1. CaCo<sub>2</sub>Si<sub>2</sub>(001) surface (I4/mmm, no. 139), terminated by a half layer of Ca, with Si beneath: r2SCAN meta-GGA surface energy γ 1.44 J m-2
2. CaSn<sub>2</sub>F<sub>6</sub>(001) surface (P-1, no. 2), F-terminated, with Sn beneath: r²SCAN+rVV10 surface energy γ 0.18 J m-2
3. Pd4B (C2/c), (010) surface, ending in 2 Pd over B: r2SCAN meta-GGA surface energy γ 1.60 J m-2
4. Sr<sub>4</sub>MoO<sub>6</sub>(11-1) surface (C2/c, no. 15), Sr<sub>2</sub>O<sub>2</sub>-terminated, with Sr beneath: r²SCAN+U surface energy γ 0.86 J m-2